{"compound": "cubic perovskite BaNbO3", "space_group": "Pm-3m", "method": "rVV10", "remark": "doubtful", "DOS within ~0.4 eV of EF [states/eV per atom]": 0.294}
{"compound": "AlPtZn2", "space_group": "P6_3/mmc", "system": "Si(Al), 1 in 8", "method": "GAM", "substitution energy [eV]": -0.35}
{"compound": "Al2Au8Zn", "space_group": "P-1", "system": "(001) slab, 13.2 Å film", "method": "PET-OMAD-S (machine-learned potential)", "surface energy γ [J m⁻²]": 0.95}
{"compound": "Ba4Ni", "space_group": "Fdd2", "system": "neutral v(Ba) (13-fold site), 30-atom cell, Ni-rich", "method": "r²SCAN", "formation enthalpy [eV]": 1.33}
{"compound": "AgGa2Sc8", "space_group": "C2/m", "system": "(110) slab, 8.9 Å film", "method": "HSE06", "DOS within ~0.2 eV of EF [states/eV per atom]": 0.754}
{"compound": "MnTiW2", "space_group": "F-43m", "system": "(110) slab, 8.6 Å film", "method": "BLYP", "net magnetization [μB/atom]": 0.22}
{"compound": "ordered Hg0.5Zn0.5Se0.5Te0.5", "space_group": "Pmn2_1", "system": "(100) slab, 4.3 Å film", "method": "TM", "calculated VBM–CBM gap [eV]": 1.90}
{"compound": "C8Si7Ta", "space_group": "Cm", "system": "neutral v(Si) (site 6 of 7), 32-atom cell, from the pure elements", "method": "PET-OMAD-S (machine-learned potential)", "formation enthalpy [eV]": 6.42}
{"compound": "BaHfSe3", "space_group": "Cmcm", "system": "(010) slab, 10.7 Å film", "method": "r²SCAN", "VBM depth below vacuum [eV]": 4.60}
{"compound": "palladium phosphide sulfide", "space_group": "P2_13", "system": "(001) slab, 14.5 Å film", "method": "HSE06", "remark": "doubtful: it includes the strain energy of another functional's geometry", "surface energy γ [J m⁻²]": 0.25}
{"compound": "Ti4InSnC2", "space_group": "P-6m2", "system": "neutral Ti vacancy (site 1 of 2), 32-atom cell, from the pure elements", "method": "r²SCAN", "formation enthalpy [eV]": 4.07}
{"compound": "C2CrO6Tl", "space_group": "R-3", "method": "PBE0", "calculated max. energy gap near EF [eV]": 5.085, "calculated energy gap between occupied and unoccupied states [eV]": 5.085, "maximum local spin moment [Bohr magnetons]": 2.872}